Computed values

AlInGa2P3As (Cm) by PBEsol (remark: doubtful) → static relative permittivity 13.2
ordered Ga$_{0.5}$Al$_{0.5}$Te$_{0.125}$Se$_{0.875}$ (P3m1) by r2SCAN+D3(BJ)-ATM → harmonic mean of the directional hole effective masses 0.285 m_e
LaYO$_{2}$ (R$\bar{3}$m), under 1.5 GPa pressure by PBEsol → lowest zone-centre optic mode frequency (negative when imaginary) 93.26 cm⁻¹
B$_{4}$N$_{3}$P (Cm) by r2SCAN-L → atomic volume 7.3 Å3/atom
ordered Al$_{0.5}$In$_{0.5}$O (I4mm) by OFR2 → atomic volume 15.0 Å3/atom
Mg$_{2}$ScPd$_{3}$ (P4/mmm), +3% [110] uniaxial strain by r²SCAN → atomic volume 16.6 Å3/atom
BiGa$_{2}$Al$_{3}$As$_{6}$ (P3m1), cell parameters taken from InGa$_{2}$Al$_{3}$As$_{6}$ by PBEsol (remark: without LO-TO splitting) → highest-frequency Γ mode without LO–TO splitting 371 cm⁻¹
RaMgPH (P3m1), +1% biaxial strain in the (0001) plane by PBEsol → lowest zone-centre optic mode frequency (negative when imaginary) 124.7 cm⁻¹, mean clamped-ion dielectric constant 8.031, static refractive index n(0) averaged over directions 2.834, linear birefringence (e-ray index minus o-ray index) -0.091